Simulation summary

formula	space group	theory	bulk modulus K [GPa]
cadmium hydroxyfluoride	R3m	r2SCAN+D4	66